Computed values

Crystal	System	Functional	Remark	Result
N/F anion-codoped Pca21 Hf0.5Zr0.5O2, N on 3.12% and F on 3.12% of the anion sublattice	fully relaxed at zero stress, one Hf16Zr16O60N2F2 special quasirandom structure, uniform switching path that exchanges the polar and spacer layers	DFT (r2SCAN)	the same calculation in r2SCAN+rVV10 missed its lab check; real films switch at far lower fields	intrinsic coercive field from the path's steepest slope (forward) 14.4 MV/cm; intrinsic coercive field from the path's steepest slope (backward) 7.4 MV/cm
reaction Me-amd* → CH3NC(CH3)NCH2* + H* on Ru(10-15) precovered with 17.7 Si per nm²	1.35 nm² cell, Me-amd: N,N'-dimethylacetamidinate	harmonic transition-state theory on optB88-vdW//rev-vdW-DF2	the same calculation in rev-vdW-DF2 missed its lab check on clean surfaces' barriers; an adsorbed state may be short-lived; the surface itself rearranges; the layer rearranges into a lower form than its reference; the layer is metastable; a lower path, on which other bonds change too, may exist	log10 of the backward rate constant in s⁻¹ (300 °C, per site at unit coverages) -5.5
a-In-Ga-O (cation ratio In:Ga = 3:1)	O atom (bonded to 3 In; to 4 In without the defect; 3.06 Å from the defect) at an O vacancy with one H 3.7 Å away (charge -1; as H on metal; the missing O was bonded to 2 In and 1 Ga; the metals nearest to the vacant site are In at 2.0 Å, In at 2.0 Å, In at 3.4 Å, In at 3.4 Å and In at 3.5 Å)	LAK on r²SCAN geometries	such values missed their lab check; a learned potential made the glass; metals trap two of the electrons, and in HSE06 such forms are almost never as stable as charge +1	quadrupole coupling C_Q of ¹⁷O 4.09 MHz
low-density a-InGaZnO4 (5.53 g/cm³) with interstitial O	site hosting a peroxide anion at net defect charge 0, cation–O distances 1.87 Å (Ga) and 1.95 Å (Zn) for one atom, 1.96 and 2.19 Å (both Zn) for the other, electron chemical potential at the CBM, ½O2 reference state	HISS	a learned potential made the glass; not checked against measurements, and a related check on crystals missed; one site in one model	formation energy (charge -2) -2.85 eV